Computed values

formula  method  d_min(Hf–Si), adsorbate Hf to surface Si [Å]  shortest Hf(adsorbate)–Hf(surface) bond length [Å]  d_min(C–Hf), adsorbate C to surface Hf [Å]  Hf-C bond length of the adsorbed species [Å]  d_max(C-H) within the adsorbate [Å]
Hf(CH2) adsorbed on Si-terminated HfSi(210) (axes b < c < a)  rev-vdW-DF2  2.54  3.13  2.32  2.08  1.13